Calculated properties

amorphous GaZnO_x (Ga/Zn = 5/1), O atom (neighbours Ga at 1.81 Å (which has 4 O), Ga at 1.89 Å (5 O), Ga at 1.96 Å (5 O); 2.74 Å from the defect) at an O vacancy holding one H (charge +1; as H on metal; the missing O was bonded to 3 Ga; nearest metals Ga at 1.9 Å, Ga at 2.0 Å, Ga at 2.1 Å, Ga at 3.0 Å and Ga at 3.5 Å) by HSE06 ΔSCF on r²SCAN geometries (remark: not checked against measurements; a learned potential made the glass; without the cell's charged background, about 0.2 eV higher per unit of positive charge) → O 1s core-level binding energy shift relative to the O average in the defect-free film -0.28 eV
rutile SnO2, Sn-site C (C_{Sn}), neutral, C relaxed off the site, like an interstitial beside a vacancy by HSE06 (partly with r²SCAN force constants) + T-matrix (remark: not checked against measurements) → frequency of the lowest phonon-scattering resonance, sharp or broad, determined from scattering phase shifts 2.9 THz
zinc at the [1-10] tilt Σ3 (112) symmetric coincidence-site-lattice grain boundary in BCC W, one solute atom per 0.74 nm² by r2SCAN (remark: only its sign was checked against measurements) → Rice-Wang ΔW_sep per solute, most favorable free-surface site on either side of the fracture (< 0 embrittling) -1.43 eV, change in ideal work of separation per area, solute in its most stable free-surface site on either side -0.31 J m-2
amorphous HfO2 slab, bare before O was replaced by 2 F at 10.0 per nm², recoil ejection of HfF from the surface, kick along the outward normal to the group HfF as a whole with ligands that it shared with its neighbours, which has 5 Hf-O, 2 Hf-F and 1 F-Hf bonds to the surface and whose Hf lies 3.97 Å below the highest atom, 1.19 nm² cell at 0 K by r²SCAN+rVV10 on r²SCAN geometries (remark: not checked against measurements; a learned potential made the glass) → frozen-geometry removal energy E_rem of neutral HfF 21.21 eV
tetragonal MoSi2 (space group I4/mmm, no. 139), decohesion at a (001) layer of niobium atoms substituting for molybdenum, C11b structure, 2.44 Nb per nm² or 1 per 4 primitive cells of the plane, neutral cell, cut between atomic planes 1.33 Å apart, with Si outermost on both sides by PBEsol on rescaled r²SCAN geometries (remark: not checked against measurements) → change in the work of rigid separation from the pure host value, per niobium atom -0.11 eV, ideal cleavage strength (rigid separation, estimated at the opening where the r2SCAN stress peaks) 35.1 GPa, relative change in cohesive strength vs. the pure crystal (estimated at the r2SCAN peak-stress separation) -2.0 %
monoclinic ZrO2(-111) hydroxylated to 4.5 bridged OH groups/nm², surface Zr atom (bonded to 8 O; 1.9 Å below the adsorbate-free surface's top heavy atom) beside intact adsorbed Si(OEt)4, coverage 0.75 per nm² by HSE06 ΔSCF on r²SCAN+rVV10 geometries (remark: its lab check passed, but had no case like this; a bond of the surface opens; less sure for a transition metal in a compound) → ΔEB(Zr 3d5/2) relative to the substrate line 0.21 eV
cubic ordered Mg0.75Cd0.25Te (space group P-43m, no. 215), Mg-site Cu (Cu_{Mg}), an ordered alloy by DD-RSH-CAM (remark: this charge state isn't settled) → r_min(Cu–Te), charge state q = +1 2.66 Å, off-center displacement of Cu (charge state +1) 0.08 Å, r_min(Cu–Te), charge state q = 0 2.69 Å, off-center displacement of Cu (charge state 0) 0.00 Å, r_min(Cu–Te), charge state q = -1 2.66 Å, off-center displacement of Cu (charge state -1) 0.01 Å
the aqueous oxidation of the Si-Ge bond of SiF3-Ge(GeH3)3 (a cluster model of SiGe) by H2O2, 3 further explicit waters, etchant at 1 mol/L, multistep oxidation by ωB97M-V/C-PCM//B3LYP-D4 (remark: this method missed its lab check) → Gibbs energy change ΔG for forming the prereaction complex from the separated reactants at 25 °C 28.3 kJ/mol, relative Gibbs energy of TS1 (Si-O bond forming and H transfer, 25 °C, separated reactants taken as zero) 38.2 kJ/mol, G(adduct intermediate) − G(separated reactants) at 25 °C 49.2 kJ/mol, relative free energy ΔG of transition state 2 (H transfer accompanying Ge–O formation and rupture of Si–Ge and O–O) at 25 °C with the separated reactants taken as zero 73.3 kJ/mol, Gibbs free energy of the product complex relative to the separated reactants at 25 °C -417.9 kJ/mol